Simulation summary

According to r2SCAN+rVV10, a freestanding (110)-oriented tetragonal ZrO$_2$ (P42/nmc) thin film with a thickness of 6 cation layers (indexed on a 3.6 × 3.6 × 5.2 Å cell, with 2 HF taken up on each face per 26 Å² cell) (remark: not checked against measurements) has an average cation Bader charge in cation layer 1 from the surface (averaged over both surfaces) of 2.75 e, an average cation Bader charge in cation layer 2 from the surface (averaged over both surfaces) of 2.68 e and an average cation Bader charge in cation layer 3 from the surface (averaged over both surfaces) of 2.69 e.

According to r2SCAN+rVV10, an unsupported ($\bar{1}$01) nanosheet comprising 10 cationic layers of m-Hf$_{0.5}$Zr$_{0.5}$O$_2$ (P21/c) (Hf and Zr in alternate planes, bare) (remark: not checked against measurements) has an average cation Bader charge in cation layer 1 from the surface (averaged over both surfaces) of 2.58 e, an average cation Bader charge in cation layer 2 from the surface (averaged over both surfaces) of 2.66 e, an average cation Bader charge in cation layer 3 from the surface (averaged over both surfaces) of 2.66 e, an average cation Bader charge in cation layer 4 from the surface (averaged over both surfaces) of 2.66 e and an average cation Bader charge in cation layer 5 from the surface (averaged over both surfaces) of 2.66 e.

According to r2SCAN+rVV10, an unsupported c-HfO$_2$(111) film (P$\bar{4}$3m, 5 cation layers) (at -3% biaxial strain, bare, held to its symmetry) (remark: not checked against measurements; keeps its phase only while its symmetry is held) has an average cation Bader charge in cation layer 1 (counted from the positive polar surface) of 2.67 e, an average cation Bader charge in cation layer 2 (counted from the positive polar surface) of 2.68 e, an average cation Bader charge in cation layer 3 (counted from the positive polar surface) of 2.68 e, an average cation Bader charge in cation layer 4 (counted from the positive polar surface) of 2.68 e and an average cation Bader charge in cation layer 5 (counted from the positive polar surface) of 2.67 e.